DFT results

## Y2Au2In (P4/mbm), (110) surface, ending in Y over Au
DFT (r2SCAN) results
work function: 3.31 eV

## 4H-silicon carbide, Cl_{C}-Be_{Si} complex
hybrid DFT (HSE06) results
magnetic moment (q = +1): 0 Bohr magnetons
magnetic moment (q = 0): 1 Bohr magnetons
magnetic moment (q = -1): 0 Bohr magnetons

## boron subarsenide (B₆As), S_{As}, in the growth regime where the defect forms most readily
r2SCAN with HSE06 band edges results
E_form (EF at midgap): 1.21 eV

## Y₃InN(110) slab (Pm3̄m), terminated by a half layer of Y over YInN
DFT (r2SCAN) results
work function: 2.71 eV

## AgMg2AlTe4 (I-42m), Be on Al's site
r2SCAN+rVV10 with HSE06 band edges results
acceptor ionization energy (0/−1): 0.47 eV
(0/−1) thermodynamic transition level below the conduction band edge: 2.20 eV

## Pt₃In₀.₅Mn₀.₅ (Pm3̄m), random mixed crystal
DFT (r2SCAN) results
E_mix: 10.2 meV/atom
alloy interaction parameter: 0.163 eV per shared site
total spin moment per atom: 0.59 μ_B/atom
volumetric mass density: 17.86 g/cm^3
departure of the cell volume from Vegard's law (positive if larger): 0.2 %

## Ba₂GaNbO₆ (Fm3̄m), Hᵢ
r2SCAN with HSE06 band edges results
zero-phonon line (ZPL) for hole capture at q = 0: 3.92 eV
lattice relaxation energy for hole capture by the 0 charge state: 0.89 eV
⟨ħω⟩ (h⁺ capture, initial q = 0): 78 meV
lower-bound estimate of the Huang–Rhys parameter S for hole trapping in charge state 0: 11.4
classical activation barrier to radiationless hole capture at a centre of charge 0: 2.58 eV
peak emission energy Eem for hole capture at charge 0 (if radiative): 3.03 eV

## Si₂(CN₂)N₂ (Aea2), Ru_{C}
hybrid DFT (HSE06) results
(−2/−3) thermodynamic transition level above the valence band edge: 5.21 eV
(−2/−3) thermodynamic transition level below the conduction band edge: 0.58 eV
(−3/−4) thermodynamic transition level above the valence band edge: 5.34 eV
(−3/−4) thermodynamic transition level below the conduction band edge: 0.45 eV